Calculated properties

ScAgGeS₄ (I4̄), at the lattice parameters of AgAlGeS₄ by HSE06 (remark: without LO-TO splitting) → ω_max(Γ) 410 cm⁻¹
BeCd₂MgS₄ (Pm) by r2SCAN+D4 (remark: without LO-TO splitting) → ω_max(Γ) 530 cm⁻¹
In₃Ru (P4₂/mnm), ε_[110] = +1.6%, uniaxial by PBEsol (remark: without LO-TO splitting) → ω_max(Γ) 248 cm⁻¹
Zn₄Au₄Y₂CaSr (C2/m), +1.2% (001) biaxial strain by PBEsol (remark: without LO-TO splitting) → ω_max(Γ) 187 cm⁻¹
ordered HgSe₀.₇₅S₀.₂₅ (Amm2), under uniaxial strain of -4.5% in the [010] direction, other dimensions fixed by r²SCAN (remark: without LO-TO splitting) → ω_max(Γ) 253 cm⁻¹
Cd2SnSiAs4 (I-42m) by PET-MAD-S 1.6 (machine-learned potential) (remark: without LO-TO splitting) → ω_max(Γ) 378 cm⁻¹
AgLaO (P4/nmm) by HISS (remark: without LO-TO splitting) → ω_max(Γ) 453 cm⁻¹
Sn₄Ag (Ccce) by MACE-MPA-0 (machine-learned potential) (remark: without LO-TO splitting) → ω_max(Γ) 127 cm⁻¹
CsClF₆ (R3̄m), under uniaxial strain of +2% in the [112̄0] direction, other dimensions fixed by PBEsol (remark: without LO-TO splitting) → ω_max(Γ) 603 cm⁻¹
RbKCaSnO4 (P2/m) by r²SCAN (remark: without LO-TO splitting) → ω_max(Γ) 533 cm⁻¹
HfCuAg3Zn (R3m) by r²SCAN (remark: without LO-TO splitting) → ω_max(Γ) 310 cm⁻¹
InLuLiCa (F4̄3m) by BEEF-vdW (remark: without LO-TO splitting) → ω_max(Γ) 261 cm⁻¹